{"formula": "LaAgCu2F8", "sg": "I-4", "xc": "r2SCAN", "shortest Cu–F bond length [Å]": 1.88, "shortest La–F bond length [Å]": 2.40, "shortest Ag–F bond length [Å]": 2.51}
{"formula": "Rb₂In₂Sb₂O", "sg": "C2/m", "xc": "r2SCAN+rVV10", "shortest In–O bond length [Å]": 2.09, "shortest In–Sb bond length [Å]": 2.86, "shortest Rb–O bond length [Å]": 3.10}